First-principles data

| formula | symmetry | method | result |
|---|---|---|---|
| NaTlGe2Cl6 | C2/c | r²SCAN+rVV10 | EFG V$_{zz}$ (Ge) -10.2 ×10²¹ V/m²; Ge quadrupolar asymmetry parameter η$_{Q}$ 0.29; magnitude of e²qQ/h at the Ge site 48.2 MHz; highest nuclear quadrupole resonance frequency of germanium 7.98 MHz |
| orthorhombic VUCr$_{2}$O$_{8}$ | Cmmm | r²SCAN+U | absolute value of the spin moment μ$_{S}$ at the Cr site (SOC included) 2.41 μB; absolute value of the spin moment μ$_{S}$ at the U site (SOC included) 0.18 μB; absolute value of the spin moment μ$_{S}$ at the V site (SOC included) 0.92 μB; total spin magnetization with SOC 6.99 μB per formula unit |
| tetragonal Au$_{2}$Pd$_{5}$Ti | I4/mmm | r²SCAN | ΔE$_{f}$ -0.40 eV per atom |
| SnW3(PO4)6 | P1 | r²SCAN+U | net spin moment 0.12 μB per atom |
| cubic BeRu$_{2}$Ta | Fm-3m | r²SCAN | nearest-neighbour Ru–Be distance 2.60 Å; nearest-neighbour Ta–Ru distance 2.60 Å |
| cubic V$_{3}$Ta$_{3}$C | Fd-3m | r²SCAN | mean atoms-in-molecules (AIM) charge on Ta 0.71 e; mean atoms-in-molecules (AIM) charge on V -0.01 e; mean atoms-in-molecules (AIM) charge on C -2.10 e |
| FrAgF3 | I4/mcm | r²SCAN | net spin moment 0.00 μB per atom |
| triclinic C$_{8}$H$_{14}$CaCl$_{2}$N$_{6}$O$_{4}$ | P-1 | r²SCAN+rVV10 | ΔE$_{f}$ -0.66 eV per atom |